Computed values

Compound	System	Method	Remark	Ground-state partial charge on Si from Bader analysis [e]	Bader charge on Si in the core-hole state, including the charge of the hole [e]
dehydrated a-SiO2 surface carrying free OH groups (1.4 per nm²) alongside strained, exposed Si atoms	surface Si atom (bonded to 4 O, and to C of the adsorbate; 1.5 Å below the adsorbate-free surface's top heavy atom) beside intact adsorbed 1,3-dimethylimidazol-2-ylidene, at a coverage of 0.69/nm²	r2SCAN on r2SCAN+rVV10 geometries	one small patch, and a learned potential made the glass; the surface is metastable, as it has a lower form	3.18	3.16
bare (100)-oriented silicon surface with asymmetric dimers in a primitive (2×2) pattern	surface Si atom (bonded to 3 Si, and to N of the adsorbate; 0.4 Å below the adsorbate-free surface's top heavy atom) beside intact adsorbed HNEt2, at a coverage of 0.85/nm²	r2SCAN on r2SCAN+rVV10 geometries	-	0.30	-0.56